First-principles data

We ran r2SCAN on GdV<sub>2</sub>O<sub>4</sub> [I4<sub>1</sub>/amd] and found that its modulus of elasticity in shear is 76 GPa and its E is 199 GPa. We ran r²SCAN+rVV10 on rock-salt magnesium sulfide and found that its modulus of elasticity in shear is 59 GPa and its E is 143 GPa.